{"compound": "(SCl3)(AsF6)", "space_group": "P2_12_12_1, no. 19", "method": "r2SCAN+rVV10", "3p orbital population per Cl atom (occupied states)": 4.9, "centre of gravity of the occupied Cl 3p states with respect to the top of the valence band [eV]": -1.79, "2p orbital population per F atom (occupied states)": 5.6, "centre of gravity of the occupied F 2p states with respect to the top of the valence band [eV]": -2.30}
{"compound": "intermetallic YNiRhGa2", "space_group": "I-4m2, no. 119", "method": "r²SCAN", "4d orbital population per Y atom (occupied states)": 1.9, "mean energy of the filled yttrium 4d states measured from the Fermi level [eV]": -2.57, "3d orbital population per Ni atom (occupied states)": 8.8, "mean energy of the filled nickel 3d states measured from the Fermi level [eV]": -1.93, "4d orbital population per Rh atom (occupied states)": 8.4, "mean energy of the filled rhodium 4d states measured from the Fermi level [eV]": -2.74}
{"compound": "intermetallic TiPtCuIn", "space_group": "F-43m, no. 216", "method": "r²SCAN", "3d orbital population per Ti atom (occupied states)": 2.9, "mean energy of the filled titanium 3d states measured from the Fermi level [eV]": -2.05, "5d orbital population per Pt atom (occupied states)": 9.0, "mean energy of the filled platinum 5d states measured from the Fermi level [eV]": -3.93, "3d orbital population per Cu atom (occupied states)": 9.7, "mean energy of the filled copper 3d states measured from the Fermi level [eV]": -3.15}
{"compound": "zirconium manganese antimonide Zr5MnSb2", "space_group": "I4/mcm, no. 140", "method": "r²SCAN", "4d orbital population per Zr atom (occupied states)": 3.2, "mean energy of the filled zirconium 4d states measured from the Fermi level [eV]": -1.64, "3d orbital population per Mn atom (occupied states)": 5.5, "mean energy of the filled manganese 3d states measured from the Fermi level [eV]": -2.88, "5s orbital population per Sb atom (occupied states)": 1.5, "mean energy of the filled antimony 5s states measured from the Fermi level [eV]": -10.22}
{"compound": "barium erbium neptunium sulfide Ba2ErNpS6", "space_group": "P2_1/c, no. 14", "method": "r2SCAN+rVV10", "5p orbital population per Ba atom (occupied states)": 6.0, "centre of gravity of the occupied Ba 5p states with respect to the top of the valence band [eV]": -12.09, "5d orbital population per Er atom (occupied states)": 1.9, "6d orbital population per Np atom (occupied states)": 2.7, "5f orbital population per Np atom (occupied states)": 3.9, "centre of gravity of the occupied Np 5f states with respect to the top of the valence band [eV]": -1.06}
{"compound": "MnIn2IO8", "space_group": "Cmmm, no. 65", "method": "r²SCAN", "3d orbital population per Mn atom (occupied states)": 4.9, "centre of gravity of the occupied Mn 3d states with respect to the top of the valence band [eV]": -2.71, "5s orbital population per In atom (occupied states)": 0.5, "centre of gravity of the occupied In 5s states with respect to the top of the valence band [eV]": -6.01, "5p orbital population per In atom (occupied states)": 0.7, "centre of gravity of the occupied In 5p states with respect to the top of the valence band [eV]": -4.47}
{"compound": "calcium ruthenium nitride CaRuN3", "space_group": "P2/m, no. 10", "method": "r²SCAN", "4d orbital population per Ru atom (occupied states)": 6.5, "mean energy of the filled ruthenium 4d states measured from the Fermi level [eV]": -3.37, "2p orbital population per N atom (occupied states)": 3.6, "mean energy of the filled nitrogen 2p states measured from the Fermi level [eV]": -5.55}
{"compound": "lanthanum nickel zinc germanide La2Ni3ZnGe4", "space_group": "P-4m2, no. 115", "method": "r²SCAN", "5d orbital population per La atom (occupied states)": 2.3, "mean energy of the filled lanthanum 5d states measured from the Fermi level [eV]": -2.81, "4f orbital population per La atom (occupied states)": 0.2, "mean energy of the filled lanthanum 4f states measured from the Fermi level [eV]": -1.80, "3d orbital population per Ni atom (occupied states)": 8.9, "mean energy of the filled nickel 3d states measured from the Fermi level [eV]": -1.93}
{"compound": "niobium nickel silicide Nb4NiSi", "space_group": "P4/mcc, no. 124", "method": "r²SCAN", "4d orbital population per Nb atom (occupied states)": 4.3, "mean energy of the filled niobium 4d states measured from the Fermi level [eV]": -2.08, "3d orbital population per Ni atom (occupied states)": 8.7, "mean energy of the filled nickel 3d states measured from the Fermi level [eV]": -2.73, "3p orbital population per Si atom (occupied states)": 2.9, "mean energy of the filled silicon 3p states measured from the Fermi level [eV]": -3.83}
{"compound": "calcium niobium vanadium oxide CaNbVO6", "space_group": "P-31c, no. 163", "method": "r²SCAN", "4d orbital population per Nb atom (occupied states)": 2.5, "centre of gravity of the occupied Nb 4d states with respect to the top of the valence band [eV]": -3.51, "3d orbital population per V atom (occupied states)": 2.8, "centre of gravity of the occupied V 3d states with respect to the top of the valence band [eV]": -3.46, "2p orbital population per O atom (occupied states)": 4.9, "centre of gravity of the occupied O 2p states with respect to the top of the valence band [eV]": -1.99}
{"compound": "Ti2PdIn", "space_group": "P4/mmm", "method": "r²SCAN", "5p orbital population per In atom (occupied states)": 2.5, "mean energy of the filled indium 5p states measured from the Fermi level [eV]": -3.29}
{"compound": "La2O2Se (lanthanum oxyselenide)", "space_group": "P6_3/mmc, no. 194", "method": "r²SCAN", "4p orbital population per Se atom (occupied states)": 4.7, "centre of gravity of the occupied Se 4p states with respect to the top of the valence band [eV]": -1.17}